ωB97M-V//ωB97X-D3(BJ) run on gas-phase dissociation Se(SMe)2⁺ → Se(SMe) + SMe⁺ (remark: not checked against measurements) finished: dissociation energy (T = 0 K) = 3.24 eV
ωB97M-V//ωB97X-D3(BJ) run on gas-phase dissociation V(OiPr)3⁻ → V(OiPr)2 + OiPr⁻ (remark: not checked against measurements) finished: dissociation energy (T = 0 K) = 2.69 eV
ωB97M-V//ωB97X-D3(BJ) run on the gas-phase dissociation AlMe2(OPh)⁺ → AlMe2⁺ + OPh (remark: not checked against measurements) finished: dissociation energy (T = 0 K) = 2.66 eV
ωB97M-V//ωB97X-D3(BJ) run on loss of F⁻ from gaseous MoOF4⁻ to give MoOF3 (remark: not checked against measurements) finished: dissociation energy (T = 0 K) = 4.44 eV